Simulation summary

compound, symmetry, case, theory, remark, result
Bi2Ba5O2, "C2/m, #12", -, r2SCAN+rVV10, -, net magnetization 0.00 μ_B/atom
PdAu2, C2/m, -, "Eliashberg theory (on r2SCAN's linear response, with PBEsol's spin-orbit correction)", -, "r2SCAN electronic specific heat coefficient γ, including any spin-orbit correction 2.52 mJ/(mol K²); Tc (anisotropic Eliashberg, r2SCAN, any SOC correction included) 0.0 K; electron-phonon coupling constant λ 0.11; superconducting transition temperature from isotropic Eliashberg theory 0.0 K; electron–phonon coupling constant times mean square phonon energy (r2SCAN, including any spin–orbit correction) 17 meV²; Allen-Dynes logarithmic average frequency ωln (r2SCAN, any SOC correction included) 9.9 meV"
GeSi2O6, C2, -, "r2SCAN, at 300 K with vibrations", -, V(300 K) from r2SCAN with phonon contributions 13.07 Å^3/atom
wolframite-type magnesium molybdate, -, -, DFT (r2SCAN), -, density 4.70 g/cm³; ΔE vs. competing phases -41 meV/atom; E_coh 5.59 eV atom⁻¹
Sc4Co4Ge7, I4/mmm, -, "r2SCAN, for the best-conducting or the mean polarisation", above a zero of ε1 at 1.60 eV that is too damped to count, energy of the first plasmon for the polarisation of highest conductivity or averaged over polarisations 18.04 eV
Ti3O3N2, Cmcm, "gap: own, wavelength: 365, period: 100, width: 30, height: 150", "Meep, on r2SCAN+U", -, extinction ratio of the wire-grid polariser at a wavelength of 365 nm 18.1 dB; optical transmission through the wire-grid polarizer (WGP) at 365 nm 72 %
InWTi2, "Fm-3m, #225", (110) facet, DFT (r2SCAN), -, vacuum work function 4.58 eV
CrGdF6, "R-3, #148", -, r2SCAN+U, -, density 4.41 g/cm³; ΔE vs. competing phases 60 meV/atom
CaZnAl3, I4mm, -, DFT (r2SCAN), -, "minimum over directions of the phonon-limited resistivity ρ at 300 K (r2SCAN, with SOC correction if any) 7.79 μΩ cm"
Ba2Ti2O5, P4/mmm, -, DFT (r2SCAN), -, density 5.78 g/cm³; ΔE vs. competing phases 49 meV/atom; E_coh 6.21 eV atom⁻¹; DOS at EF 0.19 per eV per atom
AlPtSc, "Pnma, #62", (210) facet, DFT (r2SCAN), -, γ_surf 1.52 J/m^2
Co2Fe7Lu3, "R-3m, #166", (10-14) facet, DFT (r2SCAN), -, γ_surf 2.09 J/m^2
WBiSbO6, "C2, #5", -, DFT (r2SCAN), -, formation energy per atom -1.82 eV atom⁻¹
dysprosium tantalate, "C2/c, #15", -, hybrid DFT (HSE06), -, formation energy per atom -3.40 eV atom⁻¹
VPaO5, "C2/c, #15", -, r2SCAN+U, -, G 24 GPa; modulus of elasticity 58 GPa
ilmenite-type NiMnO3, R-3, -, r2SCAN+U, -, density 5.67 g/cm³; ΔE vs. competing phases -43 meV/atom